Calculated properties

gaseous Hf(NHtBu)(OMe)3, name: (tert-butylamido)trimethoxohafnium by ωB97X-D3(BJ) → largest O-Hf-O angle 111 degrees